| formula | space group | case | method | result |
|---|---|---|---|---|
| Cd1 Li1 Rb1 Se2 | I4̄m2 | - | HSE | calculated band gap 2.45 eV |
| Cs2 O4 W1 | Pnma | (001) face | r2SCAN+rVV10 | surface energy 0.30 J/m2 |
| Ca2Ga3Ge | Pmm2 | - | r²SCAN | density 4.43 g/cm³; energy above competing phases 3 meV/atom; cohesive energy 3.37 eV/atom; states at Fermi level 0.25 per eV per atom |
| Ag1 Ca1 O4 P1 | Cmcm | - | HSE | lattice thermal conductivity in its best direction at 300 K by the Boltzmann equation in HSE06 3.03 W/(m K) |